Within SG4, ClF2GeRb (P2_1/m) (remark: doubtful) is found to have a hole mass (harmonic mean over directions) of 1.276 m_e.
Al3GaS6 (Cm) was studied in r2SCAN meta-GGA, where its hole mass (harmonic mean over directions) equals 0.797 m_e, its shear modulus (Hill average) equals 22.07 GPa, its Young's modulus (Hill average) equals 54.53 GPa, its energy of mixing from Ga2S3 and Al2S3 in the I41md structure equals 1.663 meV/atom, its Poisson's ratio (Hill average) equals 0.236 and its longitudinal speed of sound in a polycrystal equals 5.190 km/s.
Within r2SCAN meta-GGA, a freestanding sheet of stannic oxide (SnO2) (P-3m1) (N = 2 layers) (remark: doubtful) is found to have a hole mass (harmonic mean over directions) of 4.145 m_e.
Within r²SCAN+D3(BJ), Al6P5Sb (C2) (remark: doubtful) is found to have a hole mass (harmonic mean over directions) of 0.346 m_e.
Within TASK, rhombohedral LaGaO3 (R-3c) (remark: doubtful) is found to have a hole mass (harmonic mean over directions) of 1.323 m_e.
A sheet of HfPt2S3Se3 (Cm) (2 layers) was studied in rVV10, where its hole mass (harmonic mean over directions) equals 0.251 m_e.
HfSe12Zr3 (Cm) was studied in r²SCAN+D3(BJ), where its hole mass (harmonic mean over directions) equals 0.561 m_e and its energy of mixing from HfSe3 and ZrSe3 in the P21/m structure equals 0.030 meV/atom.
Within r2SCAN meta-GGA, Cd2Hg2S2Se3Zn (Cm) is found to have a hole mass (harmonic mean over directions) of 0.159 m_e and an energy of mixing from Cd2Hg2ZnS5 and Cd2Hg2ZnSe5 in the Cm structure of 3.413 meV/atom.
PbS2SeSn2 (Cmc2_1) was studied in DFT (PBEsol), where its hole mass (harmonic mean over directions) equals 0.645 m_e, its shear modulus (Hill average) equals 21.35 GPa, its Young's modulus (Hill average) equals 53.48 GPa, its Poisson's ratio (Hill average) equals 0.253 and its longitudinal speed of sound in a polycrystal equals 3.211 km/s.
Within MVS, BaO2Pb (Pmc2_1) is found to have a hole mass (harmonic mean over directions) of 0.591 m_e.
Cs2U2O6BrCl (Pm) was studied in r2SCAN meta-GGA (remark: doubtful), where its hole mass (harmonic mean over directions) equals 5.081 m_e.
Within DFT-LDA, a freestanding sheet of AsSSi (P-1) (N = 4 layers) (remark: doubtful: the cell may not be fully relaxed) is found to have a hole mass (harmonic mean over directions) of 1.742 m_e.
Within DFT-LDA, Rb2S2Se2SrZn2 (Cm) is found to have a hole mass (harmonic mean over directions) of 0.863 m_e.
AgAl2CuS2Te2 (P1) was studied in GAM (remark: doubtful), where its hole mass (harmonic mean over directions) equals 0.511 m_e.
Within r2SCAN meta-GGA, Hg2S2SeSn4Te3 (Pm) (remark: doubtful) is found to have a hole mass (harmonic mean over directions) of 0.345 m_e.
Within DFT (PBEsol), GaMgScSe4 (P222) is found to have a hole mass (harmonic mean over directions) of 1.716 m_e, a shear modulus (Hill average) of 9.15 GPa, a Young's modulus (Hill average) of 25.16 GPa, a highest zone-centre vibration of the computed cell of 296.7 cm⁻¹, an energy of mixing from MgSc2Se4 and MgGa2Se4 in the P-42m structure of 19.48 meV/atom and a Poisson's ratio (Hill average) of 0.375.
Within r2SCAN meta-GGA, a freestanding sheet of MgMoO6Te (P2_12_12) (N = 2 layers) is found to have a hole mass (harmonic mean over directions) of 3.048 m_e.
CdS5Zn4 (Imm2) was studied in r²SCAN+D4, where its hole mass (harmonic mean over directions) equals 0.471 m_e.
Within r2SCAN meta-GGA, CdMg2O5Zn2 (C2) is found to have a hole mass (harmonic mean over directions) of 0.952 m_e, a median energy of the optical transitions of 8.377 eV and an energy of mixing from CdZn4O5 and CdMg4O5 in the I-4 structure of -4.715 meV/atom.
Within DFT (PBEsol), Cs5CuSb2 (R-3m) is found to have a hole mass (harmonic mean over directions) of 0.754 m_e.
Be3S2Te2Zn (Cmm2) was studied in WC, where its hole mass (harmonic mean over directions) equals 0.322 m_e and its energy of mixing from Be3ZnTe4 and Be3ZnS4 in the P-43m structure equals 89.09 meV/atom.
AlFeRuTa (F-43m) was studied in r2SCAN meta-GGA, where its hole mass (harmonic mean over directions) equals 0.397 m_e.
K2PbW2O8 (R-3m) was studied in GAM, where its hole mass (harmonic mean over directions) equals 1.469 m_e.
Ga5InS2Te4 (Cm) was studied in rVV10, where its hole mass (harmonic mean over directions) equals 0.639 m_e.